Calculated properties

rev-vdW-DF2 gives an ordered monolayer of the thiol C18H38S (R-SH → RS* + H*, R = octadecyl, H* on a surface anion) on clean (-111) surface of monoclinic HfO2 (molecules packed at 2.29 per nm², 1 to a cell) (remark: this kind of calculation missed its lab check) a height of the monolayer's topmost atom above that of the uncoated surface, excluding hydrogen atoms of 10.4 Å.